ZrSSe, 2D sheet, bilayer, one layer rotated by 180°, S directly above Zr by HSE06@PBE => calculated minimum vertical band gap 2.221 eV
SbGaSe2S, 2D sheet, bilayer, 0° twist, Se atop S by HSEsol => calculated minimum vertical band gap 1.533 eV
BiSbSTe2, sheet, two layers, turned 180°, Te over Te by HSE06@PBE => calculated minimum vertical band gap 1.196 eV
InScSTe2, 2D sheet, bilayer, twist angle 180°, S above subsurface Te by HSEsol => calculated minimum vertical band gap 1.703 eV